First-principles data

According to HSE06, a Te vacancy (VTe) in sphalerite ZnTe (net spin 1 μB at charge +1 and 0 μB at charge 0) (remark: one charge is never the lowest (negative U)) has a mass-weighted displacement ΔQ between the charge states (+1/0) of 13.46 amu^½ Å and a largest displacement of an atom between the charge states (+1/0) of 1.29 Å. According to HSE06 ΔSCF on r2SCAN+rVV10 geometries, an N atom (in C6H18N3Zr; bonded to 2 C and Zr; one of 2 alike) of the adsorbed product of the step O-H* + Zr(NMe2)4 → O-Zr(NMe2)3* + HNMe2 on hydroxylated (001) face of monoclinic-phase ZrO2 bearing 7.5 bridging OH groups per square nanometer (coverage 0.93 per nm²) (remark: not checked against measurements; the product may have lower forms) has a core-level N 1s binding-energy shift (relative to N bonded to 2 C and Zr in gaseous Zr(NMe2)4) of -0.47 eV. At the B3LYP-D4/C-PCM level, the second transition state in the aqueous cleavage of the Si-B bond of SiF3-BH3⁻ (a cluster model of boron-doped silicon) by water (3 further explicit waters, in pure water, associative path; at this point: H transfer) shows a Si-B distance (bond to the leaving group) of 2.000 Å and a magnitude of the imaginary frequency of 497 cm-1. According to HISS, the complex formed by a substitutional Ti impurity at the Hf site and a N interstitial (Ti_Hf–N_i) in baddeleyite-type HfO2 (net spin 1 μB at charge 0 and 0 μB at charge -1) (remark: one charge is never the lowest (negative U); the host also self-traps holes; such barriers missed their lab check, and real ones can be far lower) has a classical capture barrier from the configuration-coordinate curves (hole capture at charge -1) of 0.47 eV and a Marcus capture barrier (hole capture at charge -1) of 0.35 eV. At the rev-vdW-DF2//r2SCAN+rVV10 level, the reaction Co(CO)2* + 2 Cl* → CoCl2(CO)2(g) at the added Co atom (originally bonded to 4 Cl) on CoCl2(10-14) with a single CoCl2 unit added (1.49 nm² cell) (remark: not checked against measurements; another spin state is close in energy) shows a desorption energy of the etch product of 1.55 eV. According to r²SCAN, Si substituting for Mo at the coincidence interface of tetragonal MoSi2(110) with Si-terminated 3C-SiC(111) (substituting for Mo 2.8 Å from the interface plane, one antisite atom per 0.71 nm², matched at 4:9 surface cells, rotated by 0.1°, SiC strained by -2% and -2.3%) (remark: not checked against measurements; an idealized interface, with no sites tried inside the SiC) has a segregation energy from a substitutional site in bulk MoSi2 (negative if bound) of -1.61 eV. At the r2SCAN+rVV10//rev-vdW-DF2 level, atomic H adsorbed on Ir(111) precovered with 1.9 hfac per nm² (1.61 nm² cell, hfac: hexafluoroacetylacetonate) (remark: the same calculation in rev-vdW-DF2 missed its lab check on clean surfaces) shows a formation energy (against H2(g)) of -0.57 eV. According to PBEsol on HSE06 geometries, Al on Si's site next to Mg on Si's site in beta-Si3N4 (space group P63/m) (charge 0, spin 1/2, about C1 symmetry, nucleus: N with 2 Si at 1.63 to 1.66 Å and 1 Mg at 1.92 Å, 3.07 Å from the atom with the most spin) has an isotropic ¹⁴N hyperfine coupling a of 2.38 MHz, an axial ¹⁴N hyperfine coupling b (A∥ = a + 2b) of 2.11 MHz, a quadrupole coupling eQVzz/h of ¹⁴N of 1.23 MHz and a net spin on the atom (in its Voronoi cell) of 0.043 electrons. At the rev-vdW-DF2 level, Si2H6* → 2 SiH3* at the Si-terminated TaSi2(10-12) surface covered beforehand by 7.9 CH3O per square nanometre (1.53 nm² cell) (remark: the layer has a lower arrangement that the search missed; the surface itself rearranges; counts from the reactant's rearranged layer; the top may be too high, as its layer is in a higher form than the reactant's; the search may have missed a lower arrangement of the layer; may include a further rebuilding of the surface) shows a Si-Si distance in the transition state (breaking bond) of 3.49 Å, a magnitude of the transition state's imaginary frequency (rigid slab) of 74 cm-1, a net Bader charge on the adsorbate in the transition state of -0.61 e and a zero-point correction to the forward barrier of 0.00 eV. At the rev-vdW-DF2 level, the reaction Si2H6* → 2 SiH3* on Ni/Si-terminated NiSi(111) precovered with 1.9 dmap per nm² (1.54 nm² cell, dmap: 1-dimethylamino-2-propoxide) (remark: this method missed its lab check on clean surfaces' barriers; the layer has a lower arrangement that the search missed) shows a reverse activation barrier from the separately adsorbed products of 1.91 eV and an energy of the transition state relative to the gas-phase reactant of 0.05 eV. According to r2SCAN ΔSCF on r2SCAN+rVV10 geometries, a surface Cu atom (bonded to H and 9 Cu; level with the adsorbate-free surface's top heavy atom; one of 6 alike) beside the adsorbed product of the step SiH2* → SiH* + H* (earlier: SiH4 dissociates at its bond to H, then the fragment gives H to the face) on uncovered (111) face of copper (coverage 1.14 per nm²) (remark: its lab check passed, but had no case like this; the product may have lower forms) has a core-level Cu 2p3/2 binding energy (from the Fermi level, calibrated to one measured line) of 932.67 eV, a core-level Cu 2p3/2 binding-energy shift (relative to the substrate's own line) of -0.14 eV, an initial-state part of the Cu 2p3/2 shift (relative to the substrate's own line) of -0.17 eV and a final-state (screening) part of the Cu 2p3/2 shift (relative to the substrate's own line) of 0.03 eV. According to PBEsol, polar orthorhombic (Pca21) ZrO2 with Al on 12.5% of the cation sites and compensating vacancies on 3.12% of the O sites ((001) film at +2% biaxial strain, one quasi-random Zr28Al4O62 cell) (remark: not checked against measurements; the polar phase is strongly distorted; a more distorted form of the stress-free polar phase is lower; linear only in small fields) has a mean static permittivity (at fixed strain) of 32.2, a static permittivity normal to the film (at fixed strain) of 40.1, a static permittivity along the long axis a (at fixed strain) of 23.7, a static permittivity along b (at fixed strain) of 32.9 and a static permittivity along the polar axis c (at fixed strain) of 40.1.